First-principles data

Formula & Symmetry & System & Method & Remark & Isotropic ⁹¹Zr HFCC [MHz] \\
\hline
HfZrO4 & Pc & Au on Hf's site, polar orthorhombic phase, Hf and Zr in alternate (001) planes, charge -2, spin 1/2, about C1 symmetry, nucleus: Zr with 7 O at 2.05 to 2.23 Å, 3.44 Å from the atom with the most spin & HSE & hardly checked against measurements for such a metal; the isotropic part is numerically unsure by about 3 MHz; the isotropic part lacks core polarization & 2.81 \\
monoclinic ZrO2 & P21/c & Nb on Zr's site next to Sc on Zr's site, charge -1, spin 1/2, about C1 symmetry, nucleus: Zr with 7 O at 2.06 to 2.27 Å, 3.32 Å from the atom with the most spin & r2SCAN on HSE06 geometries & hardly checked against measurements for such a metal; the isotropic part is numerically unsure by about 3 MHz; the isotropic part lacks core polarization; in a test radical the isotropic part was over 25% off the all-electron value & -3.29 \\